When TiSbI (P3m1, No. 156) (under 1 GPa) is calculated with LDA, the density of states within about 0.2 eV of the Fermi level is 0.675 states/eV per atom and the mean Fermi velocity is 2.817 10⁵ m/s.
When Hf2N (P42/mnm, No. 136) (under 4 GPa) is calculated with optB88-vdW, the density of states within about 0.2 eV of the Fermi level is 0.431 states/eV per atom.
We ran PBEsol on TaZrCN (R3m) and found that its density of states within about 0.2 eV of the Fermi level is 0.295 states/eV per atom and its mean Fermi velocity is 7.637 10⁵ m/s.
We ran PBEsol on TiNiSi2 (P4/mmm, No. 123) (+1.5% equibiaxial strain in (110), other strain components zero) and found that its density of states within about 0.2 eV of the Fermi level is 0.497 states/eV per atom, its mean Fermi velocity is 4.039 10⁵ m/s, its energy relative to the unstrained cell is 6.551 meV/atom and its mean in-plane stress, positive in tension is 5.660 GPa.
We ran PBEsol on CrMoN2 (P-3m1, No. 164) (+2.4% equibiaxial strain in (0001), other strain components zero) (remark: doubtful) and found that its density of states within about 0.2 eV of the Fermi level is 0.733 states/eV per atom and its mean Fermi velocity is 4.049 10⁵ m/s.
When Co2Cu (P-3m1) is calculated with MS2, the density of states within about 0.2 eV of the Fermi level is 0.756 states/eV per atom, the mean Fermi velocity is 3.645 10⁵ m/s, the spin polarisation near the Fermi level is -57.23 % and the largest spin moment on one atom is 1.744 μB.
We ran LDA on In2NSb (R3m, No. 160) and found that its density of states within about 0.2 eV of the Fermi level is 0.333 states/eV per atom.
When HfRuPtSi2 (I-4m2, No. 119) is calculated with PBEsol, the density of states within about 0.2 eV of the Fermi level is 0.352 states/eV per atom, the Drude plasma energy (mean over directions) is 5.005 eV, the Drude plasma energy (in the basal plane) is 4.385 eV, the Drude plasma energy (along c) is 6.058 eV, the resistivity times mean free path, ρλ (mean over directions) is 13.11 10⁻¹⁶ Ω m² and the resistivity times mean free path, ρλ (in the basal plane) is 16.26 10⁻¹⁶ Ω m².
We ran PBE on HFeS2 (Cmcm, No. 63) (under 6 GPa) (remark: doubtful) and found that its density of states within about 0.2 eV of the Fermi level is 0.774 states/eV per atom.
When SnHg3S4 (P4/mmm, No. 123) is calculated with r2SCAN+rVV10, the density of states within about 0.2 eV of the Fermi level is 0.237 states/eV per atom.
When InAuO (Cmme, No. 67) (under 6 GPa) is calculated with r2SCAN, the density of states within about 0.2 eV of the Fermi level is 0.105 states/eV per atom.
We ran PBEsol on ordered TiSi0.75Ge0.25 (Cmmm, No. 65) and found that its density of states within about 0.2 eV of the Fermi level is 0.563 states/eV per atom.
When CaNiGeH (P4/nmm) (+1% biaxial strain in the (100) plane, other dimensions held) is calculated with r2SCAN, the density of states within about 0.2 eV of the Fermi level is 0.331 states/eV per atom.
We ran PBEsol on Co7Ir3 (P3m1, No. 156) and found that its density of states within about 0.2 eV of the Fermi level is 1.113 states/eV per atom, its spin polarisation near the Fermi level is -17.31 % and its largest spin moment on one atom is 1.846 μB.
We ran LAK on HfTi2NbN4 (P4mm, No. 99) and found that its density of states within about 0.2 eV of the Fermi level is 0.383 states/eV per atom.
When W2SnS6 (P3m1, No. 156) is calculated with r2SCAN, the density of states within about 0.2 eV of the Fermi level is 0.037 states/eV per atom.
When B4N3As (Pmm2, No. 25) is calculated with LDA, the density of states within about 0.2 eV of the Fermi level is 0.056 states/eV per atom.
When LiNi3Cu3Sn (Amm2, No. 38) (-2.4% equibiaxial strain in (100), other strain components zero) is calculated with r2SCAN, the density of states within about 0.2 eV of the Fermi level is 0.436 states/eV per atom, the energy relative to the unstrained cell is 16.19 meV/atom and the mean in-plane stress, positive in tension is -9.240 GPa.
When CuZn2O3 (Imm2, No. 44) is calculated with PW91, the density of states within about 0.2 eV of the Fermi level is 0.768 states/eV per atom and the largest spin moment on one atom is 0.000 μB.
We ran LAK on Bi2RuAlO6 (I4/m, No. 87) and found that its density of states within about 0.2 eV of the Fermi level is 0.405 states/eV per atom, its spin polarisation near the Fermi level is -96.51 % and its largest spin moment on one atom is 0.779 μB.
We ran WC on RuCo3Si4 (R3, No. 146) (-4.5% [1-100] uniaxial strain) (remark: doubtful: differences from other cells or methods may come from unequal k-meshes, smearings or other settings) and found that its density of states within about 0.2 eV of the Fermi level is 0.646 states/eV per atom, its spin polarisation near the Fermi level is -15.66 % and its largest spin moment on one atom is 0.176 μB.
We ran PBE on D03 Cu3Sn (under 3 GPa) (remark: doubtful) and found that its density of states within about 0.2 eV of the Fermi level is 0.210 states/eV per atom.
When a sheet of SrHfTe6 is calculated with PBE, the density of states within about 0.2 eV of the Fermi level is 0.385 states/eV per atom.
When NbMoSe2S2 (P3m1, No. 156) is calculated with GFN1-xTB (tight binding), the density of states within about 0.2 eV of the Fermi level is 0.780 states/eV per atom.